{"compound": "ordered GeS₁.₅Te₀.₅", "system": "two-dimensional (2D) nanosheet, biaxial strain ε∥ = -1.6%", "method": "r2SCAN", "nearest-neighbor distance averaged over all atoms [Å]": 2.442, "thickness t measured between outermost atomic centres [Å]": 3.859, "distance from tellurium to the closest atom in its first coordination shell [Å]": 2.742, "d_max from Te to its first coordination shell [Å]": 2.826}
{"compound": "rhombohedral IrCu₆", "space_group": "R3̄m", "system": "under uniaxial strain of +1% in the [0001] direction, other dimensions fixed", "method": "r2SCAN", "nearest-neighbor distance averaged over all atoms [Å]": 2.449, "distance from iridium to the closest atom in its first coordination shell [Å]": 2.532, "d_max from Ir to its first coordination shell [Å]": 2.863}
{"compound": "hexagonal Sb₂Si₃S₉", "space_group": "P6₃/m", "system": "+2% (0001) biaxial strain, out-of-plane dimension fixed", "method": "r2SCAN+D3(BJ)", "nearest-neighbor distance averaged over all atoms [Å]": 2.173, "distance from antimony to the closest atom in its first coordination shell [Å]": 2.484, "d_max from Sb to its first coordination shell [Å]": 2.484}
{"compound": "La2ScLuO6", "space_group": "Pm", "system": "on the lattice of La2YLuO6", "method": "PBEsol", "nearest-neighbor distance averaged over all atoms [Å]": 2.201, "average Sc-site bond length (7 nearest neighbors) [Å]": 2.324}
{"compound": "orthorhombic HgAg₄", "space_group": "Immm", "method": "r2SCAN", "remark": "doubtful", "nearest-neighbor distance averaged over all atoms [Å]": 2.881, "unit-cell parameter a [Å]": 2.958, "cell length b [Å]": 4.146, "unit cell dimension c [Å]": 14.80}
{"compound": "stannite-type copper manganese tin sulfide", "system": "under uniaxial strain of +1% in the [001] direction, other dimensions fixed", "method": "PBEsol", "nearest-neighbor distance averaged over all atoms [Å]": 2.314, "distance from copper to the closest atom in its first coordination shell [Å]": 2.282, "d_max from Cu to its first coordination shell [Å]": 2.282}
{"compound": "rhombohedral SnBi₂ZrO₆", "space_group": "R3", "method": "HSE06", "remark": "doubtful: the cell's symmetry or starting geometry may have kept it from a lower structure", "nearest-neighbor distance averaged over all atoms [Å]": 2.178, "distance from tin to the closest atom in its first coordination shell [Å]": 2.436, "d_max from Sn to its first coordination shell [Å]": 2.473}
{"compound": "orthorhombic V₂TaGe₆", "space_group": "C222", "system": "in the Hf₂TaGe₆ lattice", "method": "r2SCAN", "nearest-neighbor distance averaged over all atoms [Å]": 2.712, "average V-site bond length (10 nearest neighbors) [Å]": 2.834}
{"compound": "VPtS3Se", "space_group": "Pm", "system": "on the lattice of SnPtS3Se", "method": "r2SCAN+rVV10", "nearest-neighbor distance averaged over all atoms [Å]": 2.426, "average V-site bond length (6 nearest neighbors) [Å]": 2.467}
{"compound": "rhombohedral tin diselenide", "space_group": "R3̄m", "system": "in the ZrSe₂ lattice", "method": "HSE06+D3", "nearest-neighbor distance averaged over all atoms [Å]": 2.688, "average Sn-site bond length (6 nearest neighbors) [Å]": 2.688}
{"compound": "monoclinic CaGa₄O₇", "space_group": "C2/c", "system": "under uniaxial strain of +1.5% in the [010] direction, other dimensions fixed", "method": "r2SCAN", "nearest-neighbor distance averaged over all atoms [Å]": 1.880, "distance from gallium to the closest atom in its first coordination shell [Å]": 1.817, "d_max from Ga to its first coordination shell [Å]": 1.892}
{"compound": "monoclinic VFePdNi", "space_group": "P2/m", "system": "in the MnFePdNi lattice", "method": "PBEsol", "nearest-neighbor distance averaged over all atoms [Å]": 2.587, "average V-site bond length (12 nearest neighbors) [Å]": 2.607}
{"compound": "monoclinic Ta₅S₈", "space_group": "C2/m", "system": "+2.4% (100) biaxial strain, out-of-plane dimension fixed", "method": "r2SCAN+D3(BJ)", "nearest-neighbor distance averaged over all atoms [Å]": 2.467, "distance from sulfur to the closest atom in its first coordination shell [Å]": 2.439, "d_max from S to its first coordination shell [Å]": 2.547}
{"compound": "monoclinic Ti₃SnO₈", "space_group": "P2", "system": "under uniaxial strain of +1.5% in the [100] direction, other dimensions fixed", "method": "r2SCAN", "nearest-neighbor distance averaged over all atoms [Å]": 1.914, "distance from titanium to the closest atom in its first coordination shell [Å]": 1.868, "d_max from Ti to its first coordination shell [Å]": 2.170}
{"compound": "B20 nickel monosilicide", "space_group": "P2₁3", "system": "under +3% shear between [001] and [110]", "method": "r2SCAN", "nearest-neighbor distance averaged over all atoms [Å]": 2.335, "distance from nickel to the closest atom in its first coordination shell [Å]": 2.315, "d_max from Ni to its first coordination shell [Å]": 2.433}
{"compound": "monoclinic Zr₂Ti₂B₃", "space_group": "C2/m", "system": "in the Zr₂Ti₂C₃ lattice", "method": "r2SCAN", "nearest-neighbor distance averaged over all atoms [Å]": 2.198, "average B-site bond length (6 nearest neighbors) [Å]": 2.273}
{"compound": "triclinic Li₂IrBr₂Cl₄", "space_group": "P1̄", "system": "+2% (001) biaxial strain, out-of-plane dimension fixed", "method": "r2SCAN+D3(BJ)", "nearest-neighbor distance averaged over all atoms [Å]": 2.404, "distance from bromine to the closest atom in its first coordination shell [Å]": 2.461, "d_max from Br to its first coordination shell [Å]": 2.773}
{"compound": "cubic Cr₆SnPb", "space_group": "Pm3̄", "system": "in the Mo₆SnPb lattice", "method": "r2SCAN", "remark": "doubtful: a control may not isolate what it is meant to, or may not be quite as described", "nearest-neighbor distance averaged over all atoms [Å]": 2.034, "average Cr-site bond length (14 nearest neighbors) [Å]": 3.017}
{"compound": "cubic TiCoCuNi", "space_group": "F4̄3m", "system": "in the TiCoCuAl lattice", "method": "r2SCAN", "remark": "doubtful", "nearest-neighbor distance averaged over all atoms [Å]": 2.546, "average Ni-site bond length (8 nearest neighbors) [Å]": 2.546}
{"compound": "In5GaSe8", "space_group": "I-4", "system": "on the lattice of In5GaS8", "method": "r2SCAN", "nearest-neighbor distance averaged over all atoms [Å]": 2.633, "mean first-shell distance ⟨R⟩ for the Se site [Å]": 2.706}
{"compound": "MnFe3Ni12", "space_group": "P4/mmm", "system": "+1% uniaxial strain along [110], other dimensions held", "method": "PBEsol", "nearest-neighbor distance averaged over all atoms [Å]": 2.464, "distance from nickel to the closest atom in its first coordination shell [Å]": 2.454, "d_max from Ni to its first coordination shell [Å]": 2.503}
{"compound": "rhombohedral ScZrP₂", "space_group": "R3̄m", "system": "under uniaxial strain of +2.4% in the [0001] direction, other dimensions fixed", "method": "r2SCAN", "nearest-neighbor distance averaged over all atoms [Å]": 2.672, "distance from phosphorus to the closest atom in its first coordination shell [Å]": 2.671, "d_max from P to its first coordination shell [Å]": 2.672}
{"compound": "hexagonal tin carbide", "space_group": "P6₃mc", "system": "under uniaxial strain of +1.6% in the [112̄0] direction, other dimensions fixed", "method": "r2SCAN", "nearest-neighbor distance averaged over all atoms [Å]": 2.193, "distance from tin to the closest atom in its first coordination shell [Å]": 2.192, "d_max from Sn to its first coordination shell [Å]": 2.202}
{"compound": "hexagonal MoRuCo", "space_group": "P6₃/mmc", "system": "under uniaxial strain of +2.25% in the [11̄00] direction, other dimensions fixed", "method": "r2SCAN", "nearest-neighbor distance averaged over all atoms [Å]": 2.481, "distance from ruthenium to the closest atom in its first coordination shell [Å]": 2.614, "d_max from Ru to its first coordination shell [Å]": 2.784}
{"compound": "orthorhombic Sr₂Cu₃O₅", "space_group": "Immm", "system": "under +1.5% shear between [010] and [001]", "method": "r2SCAN", "nearest-neighbor distance averaged over all atoms [Å]": 2.077, "distance from oxygen to the closest atom in its first coordination shell [Å]": 1.921, "d_max from O to its first coordination shell [Å]": 2.134}
{"compound": "orthorhombic AuCuSe", "space_group": "Cmcm", "system": "in the AuCuS lattice", "method": "r2SCAN", "nearest-neighbor distance averaged over all atoms [Å]": 2.356, "average Se-site bond length (5 nearest neighbors) [Å]": 2.371}
{"compound": "tetragonal MnFe₄Co₄Ni", "space_group": "P4mm", "system": "in the MnFe₄Pt₄Ni lattice", "method": "PBEsol", "nearest-neighbor distance averaged over all atoms [Å]": 2.603, "average Co-site bond length (12 nearest neighbors) [Å]": 2.635}
{"compound": "monoclinic Zn₂Ge₃", "space_group": "C2/m", "system": "in the Mg₂Ge₃ lattice", "method": "PBEsol", "nearest-neighbor distance averaged over all atoms [Å]": 2.901, "average Zn-site bond length (9 nearest neighbors) [Å]": 2.924}
{"compound": "monoclinic ordered Si₀.₅Sn₀.₅", "space_group": "Cm", "system": "-1.5% (001) biaxial strain, out-of-plane dimension fixed", "method": "r2SCAN", "nearest-neighbor distance averaged over all atoms [Å]": 2.477, "distance from tin to the closest atom in its first coordination shell [Å]": 2.499, "d_max from Sn to its first coordination shell [Å]": 2.793}
{"compound": "tetragonal La₄Al₂O", "space_group": "I4/mmm", "system": "under +2.4% shear between [110] and [001]", "method": "r2SCAN", "nearest-neighbor distance averaged over all atoms [Å]": 2.808, "distance from aluminum to the closest atom in its first coordination shell [Å]": 3.194, "d_max from Al to its first coordination shell [Å]": 3.563}
{"compound": "monoclinic MgCu₂Zn₆", "space_group": "C2/m", "system": "in the MgAu₂Zn₆ lattice", "method": "r2SCAN", "nearest-neighbor distance averaged over all atoms [Å]": 2.617, "average Cu-site bond length (11 nearest neighbors) [Å]": 2.784}
{"compound": "FeCoAl", "space_group": "I4mm", "system": "on the lattice of FeCoGa", "method": "PBEsol", "nearest-neighbor distance averaged over all atoms [Å]": 2.429, "average Al-site bond length (14 nearest neighbors) [Å]": 2.640}